HSE06 ΔSCF on r2SCAN+rVV10 geometries run on β-Si₃N₄ (0001) facet functionalized with NH₂ at 6.0/nm² and NH at 6.0/nm², surface N atom (bonded to 2 H and Si, and to Zr of the adsorbate; 0.2 Å above the adsorbate-free surface's top heavy atom) beside the adsorbed product of the step N-H* + Zr(NMe2)4 → N-Zr(NMe2)3* + HNMe2, adsorbed at an areal density of 0.67/nm² (remark: its lab check passed, but had no case like this; the product may have lower forms) finished: N 1s XPS peak position on a binding-energy scale zeroed at the adsorbate-free surface's vacuum level and calibrated with one measured line = 402.59 eV, ΔE_B(N 1s) relative to the substrate line = 2.15 eV